Ga6Pt4Zr in P-6m2 by r2SCAN -> G-modulus 32 GPa, E 91 GPa
C15 W2Hf by RPBE (remark: −0.21 eV on another face) -> carbon adsorption energy calculated with the RPBE functional 0.19 eV
CuNiY in Pmma by r2SCAN -> ΔEf -0.28 eV per atom
ordered Hg0.5Cd0.25Zn0.25S in I-42m, interstitial vanadium by the study of a defect in DD-RSH-CAM (with r²SCAN's lattice and size correction) -> depth of the deepest CTL from the closest band edge (DD-RSH-CAM functional) 0.87 eV
Sc2Ir3Al in P-3m1 by r2SCAN -> calculated density 12.42 g cm⁻³, formation energy ΔEcp relative to the most competing phases 20 meV per atom, cohesive energy of the solid 6.59 eV per atom, total density of states (TDOS) at EF 0.02 per eV per atom
Ir7MgSr24O48 in P-1 by r2SCAN (remark: the magnetic order is undecided) -> net spin moment 0.01 μB/atom
Al2Ir3Ti3 (11-20) in R3m by PBEsol -> work function Φ 4.51 eV
La2BaSe4 in I-42d by r²SCAN+rVV10 -> theoretical electronic band gap 2.16 eV
Ta2Te in P4/nmm by r²SCAN+D4 -> G-modulus 26 GPa, E 68 GPa
Sr24Ge7O40C in I-4m2 by r²SCANh -> theoretical energy gap including spin-orbit interaction 4.53 eV, calculated density 5.20 g cm⁻³, formation energy ΔEcp relative to the most competing phases 38 meV per atom
ordered AgCuAl2Te3.75S0.25 in P1 by HSEsol -> theoretical electronic band gap 2.07 eV
GaHf3C (150) in Cmcm by r2SCAN -> work function Φ 3.65 eV
CeMg2Rh3 in P-3m1 by r2SCAN -> ΔEf -0.66 eV per atom
AlZnAsS in Pmm2 by r2SCAN -> interband spacing to the next-higher band at the electron band edge 1.16 eV, minimum splitting between the top two valence bands near the VBM 0.91 eV, effective hole mass mh* along the direction of smallest mass 0.16 m_e, largest principal effective mass of holes 3.50 m_e, magnitude of the exchange splitting of the valence band edge 0.00 eV, separation ΔE between the top valence band and the next lower band at the hole band edge 0.97 eV
CoBe35Se36 in P1 by r2SCAN -> largest local moment 2.28 Bohr magnetons, magnetic polarization J 0.00 T, energy gain of the FM state over the most stable alternative spin configuration -4 meV per magnetic atom
eta2-AlCu (40-1) by r2SCAN -> work function Φ 4.43 eV
SnDy5Se4 in I4/m by r²SCAN+rVV10 (remark: 100% if the elements aren't told apart) -> percentage of total facet area from the dominant form in the equilibrium morphology 66 %
RuDy4Te in Pnma by r2SCAN -> bulk modulus B0 62 GPa
ZnErAsO (001) in P4/nmm by r2SCAN -> E_surf 0.81 J m⁻²
LiBiGe3Te5 in R3m, (11-20) surface by r²SCAN+rVV10 -> E_surf 0.49 J m⁻²
MgFe3Cr8O16 in P-4m2, (103) surface by r2SCAN (remark: may be polar) -> E_surf 1.67 J m⁻²
ordered Ba0.25Sr0.75TiO3 (110) in Im-3m by band alignment in G0W0 (on r²SCAN's bands) (remark: about 0.4 eV less on a face of like energy; a learned potential puts a cut that couldn't be used 0.15 J/m² lower) -> G₀W₀ ionization energy (IE) of the lowest-energy facet 7.19 eV, electron affinity χ at the G_0W_0 level 3.57 eV
NiZr3Ge2 in Pnma by r2SCAN -> cell volume per atom 18.3 Å³/atom
Pr4TlK3Te8 in R-3m by r²SCAN+rVV10 -> cell volume per atom 37.3 Å³/atom
pyrite-type CdSe2 in Pa-3 by r2SCAN -> bulk modulus B0 57 GPa
Ga2Ni6Ho3 (100) in Im-3m, no spin by r2SCAN -> E_surf 1.70 J m⁻²
KC3O4N3 in C2/c by HSE06 -> theoretical electronic band gap 4.32 eV
Cd2ZnTe3 in Imm2 by r²SCAN+rVV10 -> cell volume per atom 32.3 Å³/atom
SnAlPd4Mn2 in P4/mmm, elements: metals by r2SCAN -> energy cost of the most favourable interchange of two atoms of different species 0.05 eV
AuAgO2 in P21/c by HSE06 -> net spin moment 0.00 μB/atom
Zr2AuBe2 in P4/mbm by r2SCAN -> net spin moment 0.00 μB/atom
HgAg2GeS4 in Pc by HSE06 -> theoretical electronic band gap 1.58 eV